Computed values

Formula, Symmetry, Case, Functional, Result
trigonal N5Nb2Ta2Ti, "P3m1, No. 156", constrained to the TiNb2Mo2N5 lattice, r²SCAN, N(E) within ~0.2 eV of E_F 0.257 states/eV per atom
orthorhombic AlB2InSb4, "Pmm2, No. 25", -, HLE17, N(E) within ~0.2 eV of E_F 0.033 states/eV per atom
L12 Pt3Zr, "Pm-3m, No. 221", -1.5% biaxial strain parallel to (001), HSE, N(E) within ~0.2 eV of E_F 0.097 states/eV per atom; energy difference ΔE with respect to the unstrained lattice 8.484 meV per atom; ⟨σ_∥⟩ (tension positive) -5.871 GPa
rhombohedral CHf2In, "R-3m, No. 166", -, r²SCAN, "N(E) within ~0.2 eV of E_F 0.223 states/eV per atom; average electron speed at the Fermi level 6.791 10⁵ m/s; Drude plasma energy ħω_p averaged over directions 4.280 eV; basal-plane Drude plasma energy ħω_p 5.002 eV; c-axis Drude plasma frequency 2.215 eV; bulk resistivity × MFP, directional mean 20.07 10⁻¹⁶ Ω m²"